Simulation summary

Task: estimate the ωB97M-V//ωB97X-D3(BJ) result for gaseous SbH(tBu)2 (name: bis(tert-butyl)hydridoantimony) (remark: the ion is at best metastable).
Answer: weight of Sb-centered 5p orbitals in the relaxed anion's excess-electron orbital 48 %, weight of C-centered 2p orbitals in the relaxed anion's excess-electron orbital 21 %, weight of H-centered 1s orbitals in the relaxed anion's excess-electron orbital 12 %, weight of C-centered 2s orbitals in the relaxed anion's excess-electron orbital 7 %, fraction of the relaxed anion's excess-electron orbital outside the occupied free-atom shells 10 % and root-mean-square (RMS) radius of the orbital occupied by the extra electron in the geometry-optimized anion 2.4 Å